First-principles data

PBEsol predicts that MgNiO2 in I41/amd (+2% biaxial strain in the (001) plane) (remark: not the ground state) has a cell volume per atom of 9 Å³/atom.

HSE06 predicts that TaMo in Cmme, no. 67 has a cell volume per atom of 17 Å³/atom.

HSE06 predicts that In₄Al₂NSb₅ in Pm, no. 6 has a cell volume per atom of 29 Å³/atom.

HSE06 gives InAlPSb in P222₁, no. 17 a cell volume per atom of 27 Å³/atom.